DFT results

r²SCAN ΔSCF on r²SCAN+rVV10 geometries gives a surface O atom (bonded to 3 Hf, and to Hf of the adsorbate; 0.4 Å below the adsorbate-free surface's top heavy atom) beside intact adsorbed HfCl4 on clean (-111) face of HfO2 in the monoclinic phase (coverage 0.76 × 10¹⁴ cm⁻²) (remark: its lab check passed, but had no case like this; partly dissociated, with a bond stretched by over 18%) an O 1s binding energy (referenced to the vacuum level of the adsorbate-free surface, calibrated to one measured line) of 535.67 eV, an O 1s BE shift from the substrate signal of 0.19 eV, an O 1s CLS in the initial-state approximation, relative to the substrate peak of 0.11 eV and an O 1s core-level shift from the substrate line (final-state part only) of 0.08 eV.
r²SCAN ΔSCF on r²SCAN+rVV10 geometries gives an O atom (in O2S; bonded to S) of reacted SO2 (inserted into a surface Si-O bond) on SiO2 (amorphous, 4.1 surface OH per nm²) (coverage 0.69 × 10¹⁴ cm⁻²) (remark: its lab check passed, but had no case like this; one small patch, and a learned potential made the glass; the surface is metastable, as it has a lower form; other products may be lower) an O 1s binding energy (referenced to the vacuum level of the adsorbate-free surface, calibrated to one measured line) of 538.19 eV, an O 1s BE shift from the substrate signal of -0.01 eV, an O 1s CLS in the initial-state approximation, relative to the substrate peak of 0.17 eV and an O 1s core-level shift from the substrate line (final-state part only) of -0.18 eV.
PBEsol ΔSCF on r²SCAN+rVV10 geometries predicts that a surface O atom (bonded to H and Al, and to In of the adsorbate; 0.1 Å below the adsorbate-free surface's top heavy atom) beside reacted InMe3 (split into C2H6In (on O) and CH3 (on Al)) on Al2O3 (amorphous, 7.2 surface OH per nm²) (coverage 0.90 × 10¹⁴ cm⁻²) (remark: its lab check passed, but had no case like this; one small patch, and a learned potential made the glass; the surface is metastable, as it has a lower form; other products may be lower) has an O 1s binding energy (referenced to the vacuum level of the adsorbate-free surface, calibrated to one measured line) of 537.38 eV and an O 1s BE shift from the substrate signal of 1.34 eV.
HSE06 ΔSCF on r²SCAN+rVV10 geometries gives a surface O atom (bonded to 2 Zn, and to Ti of the adsorbate; 0.3 Å below the adsorbate-free surface's top heavy atom) beside intact adsorbed TiCl4 on InGaZnO4 (amorphous, 6.9 surface OH per nm²) (coverage 0.86 × 10¹⁴ cm⁻²) (remark: its lab check passed, but had no case like this; one small patch, and a learned potential made the glass; the surface is metastable, as it has a lower form; a bond of the surface opens) an O 1s binding energy (referenced to the vacuum level of the adsorbate-free surface, calibrated to one measured line) of 535.83 eV and an O 1s BE shift from the substrate signal of 1.29 eV.
RPBE ΔSCF on r²SCAN+rVV10 geometries predicts that an O atom (bonded to H and C) of intact adsorbed HCOOH on pristine CoSi2(111) terminated by a complete Si–Co–Si triple layer (coverage 0.91 × 10¹⁴ cm⁻²) (remark: its lab check passed, but had no case like this; at best metastable, as a reacted form is lower) has an O 1s binding energy (referenced to the Fermi level, calibrated to one measured line) of 533.29 eV.
PBEsol ΔSCF on r²SCAN+rVV10 geometries predicts that an O atom (in C5H9O2; bonded to C, and to Si of the surface; accepting an H bond from O) of reacted acetylacetone (enol) (turned into C5H9O2 (with H from the slab, on Si)) on H–Si(100)(2×1) with one Si–H bond per dimer atom (coverage 0.85 × 10¹⁴ cm⁻²) (remark: other products may be lower) has an O 1s binding energy (referenced to the vacuum level of the adsorbate-free surface, calibrated to one measured line) of 536.41 eV.
PBEsol ΔSCF on r²SCAN+rVV10 geometries gives an O atom (bonded to H and C, and to Ru of the surface) of intact adsorbed iPrOH on clean Ru(0001) (coverage 0.99 × 10¹⁴ cm⁻²) an O 1s binding energy (referenced to the Fermi level, calibrated to one measured line) of 532.77 eV.
r²SCAN ΔSCF on r²SCAN+rVV10 geometries predicts that a surface O atom (bonded to 3 Zr, and to Zr of the adsorbate; 1.0 Å below the adsorbate-free surface's top heavy atom) beside the adsorbed product of the step O-Zr(NMe2)3* + H2O → O-Zr(NMe2)2(OH)* + HNMe2 (earlier: Zr(NMe2)4 binds at O-H and loses NMe2 as HNMe2) on hydroxylated m-ZrO2(-111) slab with 4.5 bridge-bonded OH per nm² of surface (coverage 0.75 × 10¹⁴ cm⁻²) (remark: its lab check passed, but had no case like this; the product may have lower forms) has an O 1s binding energy (referenced to the vacuum level of the adsorbate-free surface, calibrated to one measured line) of 534.58 eV, an O 1s BE shift from the substrate signal of -0.08 eV, an O 1s CLS in the initial-state approximation, relative to the substrate peak of -0.07 eV and an O 1s core-level shift from the substrate line (final-state part only) of -0.01 eV.